Simulation summary

When Rb2TlMn2F7 (I4/mmm, tetragonal) is calculated with r2SCAN+U, the nearest neighbours (Mn–F) is 2.10 Å, the nearest neighbours (Rb–F) is 2.79 Å and the nearest neighbours (Tl–F) is 3.00 Å.

We ran r²SCAN on Cr3RhIr4 (I4/mmm) and found that its nearest neighbours (Cr–Ir) is 2.66 Å and its nearest neighbours (Rh–Ir) is 2.69 Å.

We ran r²SCAN on CsNa2Cu3As2 (R-3m, rhombohedral) and found that its mean Bader charge (Cs) is 0.71 e, its mean Bader charge (Na) is 0.82 e, its mean Bader charge (Cu) is -0.06 e and its mean Bader charge (As) is -1.08 e.

When RaPd2S4 (P21/m) is calculated with HSE, the calculated least direct gap is 2.07 eV, the calculated band gap with spin-orbit coupling is 1.83 eV and the calculated least direct gap with spin-orbit coupling is 2.05 eV.